We ran revM11 on half-Heusler HfPdSn (+1.2% biaxial strain parallel to (111)) and found that its calculated bandgap energy is 3.99 eV.